{"formula": "quartz (silica)", "sg": "P3₂21", "case": "As_Si–As_Si pair, charge +1, spin 1/2, about C1 symmetry, nucleus: O with 1 Si at 1.66 Å and 1 As at 1.68 Å, 4.41 Å from the atom with the most spin", "xc": "r2SCAN on HSE06 geometries", "remark": "this charge is never the stable one; in a test radical the isotropic part was over 25% off the all-electron value", "isotropic ¹⁷O hyperfine coupling a [MHz]": -8.65, "axial ¹⁷O hyperfine coupling b (A∥ = a + 2b) [MHz]": -3.10}